DFT results

Formula & Case & Functional & Calculated band gap [eV] \\
\hline
cubic SrF2 & (110) biaxial strain, ε = -2% & DFT (PBEsol) & 6.89 \\